DFT results

| crystal | system | theory | result |
|---|---|---|---|
| bare tetragonal SrTiO3(001), TiO2-ended | recoil ejection of O from the surface, kick along the outward normal to the O atom, which has 2 O-Sr and 2 O-Ti bonds to the surface and is outermost, 1.21 nm² cell at 0 K, one trajectory after a recoil of 10.23 eV | r²SCAN molecular dynamics | magnetic moment within the O's atomic spheres (at 54.08 fs) 1.14 μB; magnetic moment within the O's atomic spheres (at 69.53 fs) 1.26 μB |
| bare MgO(100) slab | recoil ejection of O from the surface, PKA: outermost O, 5 O-Mg bonds to the surface, recoil energy 13.41 eV at polar angle 50° from the outward normal, random unblocked azimuth, 1.41 nm² cell, 0 K, single MD trajectory | r²SCAN molecular dynamics | magnetic moment within the O's atomic spheres (at 55.8 fs) 1.01 μB; magnetic moment within the O's atomic spheres (at 67.3 fs) 1.10 μB |